Pb₄TeS₂Se in No. 47 was studied in SevenNet-0 (machine-learned potential) (remark: doubtful: the cell and its end members may not have kept one structure), where its mixing energy relative to Pb₄S₃Se and Pb₄Te₃Se in the Pmmm structure equals 34.88 meV atom⁻¹.